Calculated properties

1. (1 0 1)-oriented CaNb3O6 surface [Immm]: DFT-r2SCAN E_surf 0.7 J m-2
2. Ba2Ca3Al5Si5 [P-6m2]: r2SCAN, from the Fermi surface directionally averaged Drude plasma energy 3.32 eV
3. La3Y2Mg3 [Immm]: DFT-r2SCAN magnetization M 0.0 μB per atom
4. MgCd2Se3 [Imm2]: evGW0 from r2SCAN lowest direct quasiparticle bandgap at the evGW₀ level 2.73 eV
5. NdMn4Si2 [P4_2/mnm]: DFT-r2SCAN B0 83 GPa
6. (0 0 1)-oriented RbLiSe surface [P4/nmm]: DFT-r2SCAN valence band maximum below the vacuum level 2.6 eV
7. Sc8HfN6 [R-3]: r2SCAN+rVV10 magnetization M 0.0 μB per atom
8. Sr3SbBO3 [P63/mmc]: r2SCAN for the defects, against the other code's G0W0 band edges p-type Fermi-level pinning energy relative to the G₀W₀ valence band maximum 0.39 eV, n-type pinning energy below the G0W0 conduction band minimum 0.27 eV
9. (1 0 0)-oriented Si3As4 surface [P-43m]: HSE06, as a correction to r2SCAN+rVV10 ionization energy I from DFT-HSE06 5.27 eV, EA (HSE06) 4.38 eV
10. wolframite-type ScNbO4, substitutional zirconium impurity at the niobium site: r2SCAN, against HSE06's band edges donor transition level below the conduction band minimum 4.29 eV, acceptor transition level relative to the valence band maximum 0.93 eV, ionization energy of the deepest defect level, measured from the nearer band edge 0.93 eV
11. CsSrFe4As4 [P4/mmm]: DFT-r2SCAN Wulff shape elongation 1, flatness of the minimum-surface-energy crystal shape 2.456, dominant facet family's share of the equilibrium crystal shape (ECS) area 63 %, ⟨γ⟩_Wulff 0.47 J m-2, ΔEf (5 nm particle) -0.403 eV per atom, equilibrium morphology sphericity 0.79
12. (0 0 1)-oriented CaNi2P2 surface [I4/mmm], nonmagnetic calculation: DFT-r2SCAN vacuum work function 2.5 eV